Calculated properties

- H/Si0.5Ge0.5(100)-(2×1) at a coverage of one H on each dimer atom, etch step (*Ge)GeH3 → *GeH + GeH2(g) (GeH2 leaving; once the site has reacted with 2 H2), simulation cell of 1.22 nm²: r2SCAN+rVV10 (remark: one random arrangement of the alloy; the saddle covers only part of the step) Ge-H distance at the transition state (a bond that the reaction forms) 1.88 Å, scissile Ge–H bond length in the transition structure 1.73 angstrom, scissile Ge–Ge bond length in the transition-state geometry 2.54 angstrom, lower bound for the imaginary wavenumber at the transition state 303 cm^-1
- Ge(111), with one H on each top Ge atom, etch step (*Ge)GeHCl2 → *GeH + GeCl2(g) (GeCl2 leaving), 1.25 nm² cell: r2SCAN+rVV10 Ge-H distance at the transition state (a bond that the reaction forms) 2.01 Å, scissile Ge–H bond length in the transition structure 1.71 angstrom, scissile Ge–Ge bond length in the transition-state geometry 2.55 angstrom, lower bound for the imaginary wavenumber at the transition state 246 cm^-1